Simulation summary

- clean α-Al2O3(0001), reaction Al* + CH3OH(g) → Al(OCH3)* + H* (on O) at a top Al atom (originally bonded to 3 O), simulation cell with a 1.37 nm² cross-section parallel to the surface: HSE06-D3(BJ)//r2SCAN+rVV10 (remark: not checked against measurements) reaction energy for uptake of the ligand -1.76 eV